Na2AcYSe4 in P2/m, Cd substituting for Na (site 1 of 2), 1 in 8; rSCAN (remark: doubtful: it includes the strain energy of another functional's geometry); substitution energy: 2.7 eV
Ir3TiLa2Si4 in No. 21, As incorporated on the Si sublattice (site 2 of 3), 1/12 substitution; DFT (r2SCAN); substitution energy: 0.4 eV
CuGe3As4 in No. 31, P incorporated on the As sublattice (site 1 of 3), 1/16 substitution; DFT (r2SCAN); substitution energy: -0.1 eV
InAl3N2P2 in P3m1, Ga substituting for Al (site 2 of 3), 1 in 12; DFT-LDA (remark: doubtful: it includes the strain energy of another functional's geometry); substitution energy: 1.1 eV
corundum-type V2O3, P incorporated on the O sublattice, 1/24 substitution; DFT (PBEsol) (remark: doubtful: the cell isn't fully relaxed); substitution energy: 6.1 eV
WRh3 in P63/mmc, Zn substituting for Rh, 1 in 18; BEEF-vdW; substitution energy: 0.5 eV
VNb2Hf2C5 in No. 166, Ta incorporated on the Nb sublattice, 1/8 substitution; DFT (r2SCAN) (remark: doubtful: the cells may differ in a second way, such as a distortion that only some of them made, so their differences needn't come from the stated change); substitution energy: -0.3 eV
Pd4LaCa3 in No. 123, Sr incorporated on the La sublattice, 1/4 substitution; DFT (r2SCAN); substitution energy: 0.5 eV
V2Ca3O8 in No. 12, Pd incorporated on the Ca sublattice (site 1 of 2), 1/12 substitution; hybrid DFT (HSE06) (remark: doubtful: the cell's symmetry or starting geometry may have kept it from a lower structure); substitution energy: 7.2 eV
Tl2Cd3Sb3 in No. 2, Pb incorporated on the Sb sublattice (next to 3 Cd and 1 Sb), 1/12 substitution; DFT-LDA (remark: doubtful: it includes the strain energy of another functional's geometry); substitution energy: 0.6 eV
BaSbSe2F in No. 14, Na incorporated on the Ba sublattice, 1/8 substitution; r²SCAN+D3(BJ); substitution energy: 4.5 eV
Al12Mn in No. 204, Fe incorporated on the Mn sublattice, 1/4 substitution; WC (remark: doubtful: it includes the strain energy of another functional's geometry); substitution energy: 0.1 eV
Ir3Fe in No. 221, Cd incorporated on the Fe sublattice, 1/8 substitution; DFT (PBEsol) (remark: doubtful); substitution energy: 1.2 eV
PdAl2 in Fm-3m, Ti substituting for Al, 1 in 32; hybrid DFT (HSE06) (remark: doubtful); substitution energy: 1.0 eV
W2NbC3 in No. 187, S incorporated on the C sublattice (next to 6 W), 1/12 substitution; DFT (r2SCAN); substitution energy: 0.0 eV
tetragonal Pt2Si, Co incorporated on the Pt sublattice, 1/16 substitution; hybrid DFT (HSE06) (remark: doubtful: the cell's symmetry or starting geometry may have kept it from a lower structure); substitution energy: 1.3 eV
orthorhombic NbKO3, Ge incorporated on the Nb sublattice, 1/8 substitution; MS0 (remark: doubtful: it includes the strain energy of another functional's geometry); substitution energy: 7.1 eV
chalcopyrite CdSnAs2 in I-42d, Rh substituting for Cd, 1 in 8; hybrid DFT (HSE06) (remark: doubtful: it includes the strain energy of another functional's geometry); substitution energy: 0.9 eV
Sn5Cu2AgAu4 in No. 156, Zn incorporated on the Au sublattice (site 2 of 4), 1/12 substitution; r²SCAN+SOC (remark: doubtful: it includes the strain energy of another functional's geometry); substitution energy: 0.4 eV
AgPdF6 in No. 2, O incorporated on the F sublattice (site 1 of 6), 1/36 substitution; DFT-LDA (remark: doubtful: it includes the strain energy of another functional's geometry); substitution energy: 1.9 eV
Ni2PdSc3 in No. 123, Fe incorporated on the Ni sublattice, 1/8 substitution; DFT (r2SCAN); substitution energy: 1.2 eV
TiZn2O4 in No. 95, P incorporated on the O sublattice (next to 1 Ti and 3 Zn), 1/16 substitution; DFT (r2SCAN); substitution energy: 5.9 eV
Ru6NiAl7 in R-3, Si substituting for Al (next to 1 Ni and 7 Ru), 1 in 14; SOGGA (remark: doubtful: it includes the strain energy of another functional's geometry); substitution energy: -0.8 eV
kesterite SnZnCu2Se4, Pt incorporated on the Sn sublattice, 1/5 substitution; DFT (r2SCAN); substitution energy: 1.7 eV
Sc2Te3 in P-1, Hf substituting for Sc (site 2 of 5), 1 in 16; DFT (r2SCAN); substitution energy: 1.4 eV
MgHgZn2Te4 in R3m, Al substituting for Zn (site 2 of 2), 1 in 8; PET-OMat-S (machine-learned potential); substitution energy: 0.4 eV
FeSi2 in P4/mmm, Ca substituting for Fe, 1 in 8; BEEF-vdW (remark: doubtful); substitution energy: 5.3 eV
ordered Mg0.25Cd0.75Se in No. 215, As incorporated on the Se sublattice, 1/16 substitution; PET-OMat-S (machine-learned potential); substitution energy: 1.9 eV
Mo4Ta5 in No. 164, Hf incorporated on the Ta sublattice (site 3 of 3), 1/20 substitution; optB88-vdW (remark: doubtful: it includes the strain energy of another functional's geometry); substitution energy: 0.5 eV
Mo3Te4 in R-3, Mn substituting for Mo, 1 in 12; vdW-DF2 (remark: doubtful: it includes the strain energy of another functional's geometry); substitution energy: 0.2 eV
In7P2As2Sb3 in No. 8, C incorporated on the As sublattice (site 2 of 2), 1/6 substitution; r²SCAN+SOC (remark: doubtful: it includes the strain energy of another functional's geometry); substitution energy: 3.5 eV
CdAg4Ge2S7 in No. 9, Pb incorporated on the Ge sublattice (site 2 of 2), 1/4 substitution; DFT (r2SCAN); substitution energy: 0.9 eV